First-principles data

Crystal  Space group  Method  Phonon free energy F<sub>ph</sub>(50 K) [meV per atom]  Phonon free energy F<sub>ph</sub>(100 K) [meV per atom]  Phonon free energy F<sub>ph</sub>(200 K) [meV per atom]  Phonon free energy F<sub>ph</sub>(298 K) [meV per atom]  Phonon free energy F<sub>ph</sub>(600 K) [meV per atom]  Phonon free energy F<sub>ph</sub>(1000 K) [meV per atom]
triclinic Hf<sub>3</sub>CeO<sub>8</sub>  P1, #1  r²SCAN  64  62  53  36  -53  -226
BiMn2O5  Pbam  r2SCAN+U  66  65  56  40  -45  -213
trigonal HfLiKCl<sub>6</sub>  P-31c, #163  r2SCAN+rVV10  29  23  0.0  -34  -181  -435
orthorhombic PbCaSr  Pnma, #62  r²SCAN  17  10  -21  -63  -237  -527
trigonal CuYTe<sub>2</sub>  P3m1, #156  r2SCAN+rVV10  21  15  -12  -49  -210  -482
rhombohedral Pt<sub>3</sub>Ca<sub>2</sub>O<sub>8</sub>  R-3m, #166  r²SCAN  71  70  62  47  -33  -193
tetragonal Pt<sub>5</sub>MgAs  P4/mmm, #123  r²SCAN  26  21  -1  -35  -182  -436
Ni3(BO3)2  Pnnm  r2SCAN+U  94  93  88  76  9  -132
orthorhombic HfGd<sub>2</sub>O<sub>5</sub>  Cmcm, #63  r²SCAN  58  56  45  25  -72  -257
Na<sub>1.5</sub>Li<sub>1.5</sub>FeF<sub>6</sub> fluoride garnet  -  r2SCAN+U  54  52  41  21  -78  -267
orthorhombic lithium magnesium germanate (Li<sub>2</sub>MgGeO<sub>4</sub>)  Pmn2<sub>1</sub>, #31  r²SCAN  79  78  72  61  -9  -156
SrGaS3  P-1  r²SCAN  36  32  13  -16  -146  -378
AgBiO2  P21/m  r2SCAN+rVV10  44  39  21  -7  -133  -357
pseudocubic Si<sub>3</sub>P<sub>4</sub>  P-43m, #215  r²SCAN  58  57  48  31  -58  -234
PtIn6Si2O9  Fm-3m  r²SCAN  63  60  48  28  -70  -255
orthorhombic InTi<sub>3</sub>O  Cmcm, #63  r²SCAN  47  45  33  12  -94  -292
cubic Laves phase Fe<sub>2</sub>Y  -  r²SCAN  29  25  7  -23  -158  -396
melilite-type MnEu<sub>2</sub>Si<sub>2</sub>O<sub>7</sub>  -  r2SCAN+U  74  71  59  40  -52  -229
orthorhombic Ta<sub>4</sub>FeCoO<sub>12</sub>  Cmmm, #65  r2SCAN+U  67  65  55  39  -49  -221
monoclinic Ge<sub>2</sub>P<sub>2</sub>S<sub>6</sub>  Pc, #7  r2SCAN+rVV10  46  42  26  0.0  -118  -333
tetragonal CaSrSb  I4/mmm, #139  r2SCAN+rVV10  21  15  -12  -50  -210  -483
orthorhombic MnK<sub>2</sub>S<sub>2</sub>  Ibam, #72  r2SCAN+rVV10  30  25  5  -26  -165  -409
cubic GaCo<sub>4</sub>CuS<sub>8</sub>  F-43m, #216  r²SCAN  51  50  40  22  -74  -259
Sr2BN2Br  R-3m  r²SCAN  65  61  45  20  -94  -299